Calculations on Mg6AuZn5 (P2/m) with DFT (r2SCAN) yield a states at Fermi level with spin-orbit coupling of 0.27 per eV per atom.
Calculations on Cu1 F12 Pt2 (P-1, triclinic) with r2SCAN+U+rVV10 yield a mean Bader charge (Cu) of 1.53 e, a mean Bader charge (Pt) of 2.28 e and a mean Bader charge (F) of -0.51 e.
Calculations on Sc6SbSe3 (P21/m) with DFT (r2SCAN) yield a shear modulus of 33.6 GPa, a Young's modulus of 86.9 GPa, a Poisson ratio of 0.29, a density of 4.66 g/cm³, a hydrostatic bulk modulus of 67.0 GPa and a universal anisotropy index of 1.0.
Calculations on Hf5 Sn6 Ti5 (Amm2, orthorhombic) with DFT (r2SCAN) yield a mean Bader charge (Hf) of 1.00 e, a mean Bader charge (Ti) of 1.01 e and a mean Bader charge (Sn) of -1.68 e.